According to r2SCAN+rVV10, one CO2 molecule in BPSG dielectric containing three boron and two phosphorus atoms per 14 silicon atoms (represented by Si28B6P4O75) (at one cell's bottleneck, in a ring of 5 Si, 1 B, 1 P and 7 O atoms, centred 2.19 Å from the nearest atom of the undisturbed glass, closest contact O to B 2.41 Å, at the transition state) (remark: the glass is a bond-switching model) has a harmonic wavenumber of the guest with the glass held still (7th highest mode) of 170 cm-1 and a harmonic wavenumber of the guest with the glass held still (8th highest mode) of 160 cm-1. According to RPBE//rev-vdW-DF2, SiI3OCH(CH2N(CH3)2)(CH3) adsorbed on Ni/Si-terminated NiSi(111) (remark: the same calculation in rev-vdW-DF2 missed its lab check) has an adsorption energy (negative if bound) of 0.08 eV and a formation energy (against CH4(g), NH3(g), H2O(g), SiH4(g), HI(g) and H2(g)) of 3.51 eV. At the HSE06-D3(BJ)//r2SCAN+rVV10 level, tetrakis(dimethylamido)hafnium adsorbed on a full inhibitor layer of aniline (bound by aniline + OH* → C6H6N* + H2O; 4.3 per nm²) on amorphous InGaZnO4 with 6.9 OH per nm² (1.16 nm² cell) (remark: not checked against measurements; one patch of a glass that a learned potential made; the slab has a lower form) shows a molecular adsorption energy (negative if bound) of -0.86 eV. According to r²SCAN, Hg on Si's site in α-quartz SiO2 (space group P3221) (net spin 1 μB at charge +1 and 0 μB at charge 0) (remark: it has rearranged away from the named sites; the same atoms are lower as another defect; such values missed their lab check) has an effective phonon energy (charge +1, along the +1/0 configuration coordinate) of 26 meV, a relaxation energy (charge 0, from the geometry of charge +1) of 0.72 eV, a Huang Rhys factor (charge 0, from the geometry of charge +1) of 15, an effective phonon energy (charge 0, along the +1/0 configuration coordinate) of 31 meV and an emission width at 0 K (electron capture at charge +1) of 0.55 eV. At the B2GP-PLYP-D3(BJ)//ωB97X-D3(BJ) level, the gas-phase dissociative electron attachment e⁻ + Sb(SiH3)2 → Sb(SiH3)⁻ + SiH3 (remark: not checked against measurements) shows a thermochemical threshold energy at 0 K of 0.79 eV. According to r²SCAN, the polar Pca2₁ phase of Hf0.5Zr0.5O2 with 9.38 cat.% Ni and compensating vacancies on 4.69% of O sites (0 GPa, one Zr15Hf14Ni3O61 quasirandom supercell, spatially uniform +P to −P switching, cross-plane oxygen motion through Pbcm) (remark: the same calculation in r2SCAN+rVV10 missed its lab check; real films switch at far lower fields) has an intrinsic coercive field from the path's steepest slope (forward) of 23.3 MV/cm and an intrinsic coercive field from the path's steepest slope (backward) of 12.1 MV/cm. According to ωB97M-V//r2SCAN+rVV10, H2O adsorbate on a hydroxylated TiO2(001) anatase surface with a terminal OH coverage of 4.7 per nm² (undissociated, 0.78 molecules/nm²) (remark: not checked against measurements; the real surface's reconstruction is left out) has an adsorption energy (negative if bound) of -0.60 eV. At the ωB97M-V//ωB97X-D3(BJ) level, the gas-phase dissociation InCl2(OtBu)⁺ → InCl2⁺ + OtBu (remark: not checked against measurements; the ion is at best metastable) shows a dissociation energy at 0 K of 1.97 eV. At the transition-state theory on optB88-vdW//r2SCAN+rVV10 level, the reaction SiH2Cl2 → SiH2Cl* + Cl* on clean p(2×2)-reconstructed Ge(100) surface with asymmetric dimers (1.28 nm² slab cell, gas phase at 10 Pa) (remark: r2SCAN+rVV10 missed its lab check on sticking probabilities; a by-product's leaving isn't counted; a lower path may exist; the product can fall back, so it assumes a further step that takes 1 s) shows a log10 of the net rate per site in s⁻¹, ignoring competing reactions (150 °C) of 0.8, a log10 of the net rate per site in s⁻¹, ignoring competing reactions (250 °C) of -0.6, a log10 of the net rate per site in s⁻¹, ignoring competing reactions (350 °C) of -2.3 and a log10 of the net rate per site in s⁻¹, ignoring competing reactions (450 °C) of -3.6. According to r2SCAN on HSE06 geometries, the In-Fe pair (In_{Si}–Fe_{i}) in silicon (charge +1, spin 2, about Cs symmetry, nucleus: Si with 4 Si at 2.34 to 2.40 Å and 1 Fe at 2.84 Å, 2.84 Å from the atom with the most spin, mean of 2 alike) (remark: the isotropic part lacks core polarization) has an isotropic ²⁹Si hyperfine coupling a of -4.30 MHz and an axial ²⁹Si hyperfine coupling b (A∥ = a + 2b) of -0.42 MHz. At the harmonic transition-state theory on RPBE//rev-vdW-DF2 level, the decomposition of surface-bound MoCl4 to surface-bound MoCl3 and Cl on Mo(110) with 7.1 coadsorbed CH3 per nm² (simulation cell of 1.12 nm² in the surface plane) (remark: may be too fast, as any rise to the separated fragments isn't counted; the reactant is unbound in this method, so this means little) shows a log10 of the forward rate constant in s⁻¹ (200 °C) of 5.4, a log10 of the forward rate constant in s⁻¹ (300 °C) of 6.7 and a log10 of the forward rate constant in s⁻¹ (400 °C) of 7.6. According to PBEsol (partly with r2SCAN force constants) + T-matrix and Boltzmann transport, an Al substitutional on Ga in gallium nitride (isotropic average, with 1e20 neutral defects per cm³) (remark: the same calculation in r2SCAN missed its lab check) has a lattice thermal conductivity at 200 K of 269 W/(m K), a lattice thermal conductivity at 400 K of 120 W/(m K) and a lattice thermal conductivity at 600 K of 78.6 W/(m K).